Compound; Case; Method; Remark; Result
aqueous cleavage of the Si-O bond of Si(OH)-O at a corner of the cage Si4O6, whose other corners bear H (a cluster model of SiO2) by F⁻; associative attack at 1 molar etchant, with 3 more water molecules included explicitly; PBE0-D3(BJ)/SMD//B3LYP-D4; "this method missed its lab check; the change with temperature is unreliable"; per-bond log10 TST rate (rate in s⁻¹) for 1 M etchant at T = 80 °C 5.5
oxidation of the Si–H bond in the SiGe cluster model SiH(GeH3)F–H by H2O2 in aqueous solution; stepwise oxidation mechanism, 3 additional explicit waters, etchant concentration 1 mol/L; PBE0-D3(BJ)/SMD//B3LYP-D4; "this method missed its lab check; the change with temperature is unreliable"; per-bond log10 TST rate (rate in s⁻¹) for 1 M etchant at T = 80 °C -2.0
the aqueous cleavage of the Zr-N bond of Zr(OH)3-NHZr(OH)3 (a cluster model of the oxidised surface of a nitride of Zr) by HF with H3O⁺; 3 further explicit waters, etchant at 1 mol/L, its parts already together, a path on which the metal first binds the new group; ωB97M-V/C-PCM//B3LYP-D4; "this method missed its lab check; the change with temperature is unreliable; rough, as its top isn't a saddle; the metal has fewer neighbors than in many solids, so may react far more easily than its film; the metal may hold too few waters; ωB97M-V's barriers on metals are below measured ones; forms with a further bridge, which can be much lower, were left out"; log10 of the pseudo-first-order Eyring rate constant per bond in s⁻¹ at 80 °C and 1 mol/L preassociated etchant 2.9
aqueous cleavage of the Si-O bond of Si(OH)2F-OSiH3 (a cluster model of SiO2) by water (helped by NH4⁺); associative attack at 1 molar etchant, with 3 more water molecules included explicitly; r2SCAN-D4/SMD//B3LYP-D4; "this method missed its lab check; the change with temperature is unreliable"; per-bond log10 TST rate (rate in s⁻¹) for 1 M etchant at T = 80 °C 3.1
acid hydrolysis of the Si–N bond in the silicon nitride cluster model Si(OH)3-NHSi(OH)3 by H3O⁺ in aqueous solution; associative attack at 1 molar etchant, with 3 more water molecules included explicitly; ωB97M-V/C-PCM//B3LYP-D4; "this method missed its lab check; the change with temperature is unreliable; ωB97M-V's Si-N barriers are far below those from measured etch rates"; "per-bond log10 TST rate (rate in s⁻¹) for 1 M etchant at T = 80 °C 6.4; per-bond log10 TST rate (rate in s⁻¹) for 1 M etchant at T = 160 °C 5.5"
the aqueous cleavage of the Si-O bond of Si(OSiH3)2(OH)-OSiH3 (a cluster model of SiO2) by water (helped by H2SO4); 3 further explicit waters, etchant at 1 mol/L, its parts already together, associative path; r2SCAN-D4/SMD//B3LYP-D4; "this method missed its lab check; the change with temperature is unreliable"; "log10 of the pseudo-first-order Eyring rate constant per bond in s⁻¹ at 80 °C and 1 mol/L preassociated etchant 0.3; log10 of the pseudo-first-order Eyring rate constant per bond in s⁻¹ at 160 °C and 1 mol/L preassociated etchant 0.7"
the aqueous cleavage of the Si-O bond of SiF3-OAs(OH)2 (a cluster model of arsenic-doped oxide) by F⁻; 3 further explicit waters, etchant at 1 mol/L, associative path; ωB97M-V/C-PCM//B3LYP-D4; "this method missed its lab check; the change with temperature is unreliable"; per-bond log10 TST rate (rate in s⁻¹) for 1 M etchant at T = 80 °C 5.7
aqueous Ge-O scission with the HF/H3O⁺ pair as the etchant (GeCl3-OGeH3 cluster for GeO2); 1 M pre-complexed etchant, +3 explicit H2O, associative route; PBE0-D3(BJ)/SMD//B3LYP-D4; "this method missed its lab check; the change with temperature is unreliable"; log10 of the pseudo-first-order Eyring rate constant per bond in s⁻¹ at 80 °C and 1 mol/L preassociated etchant 3.2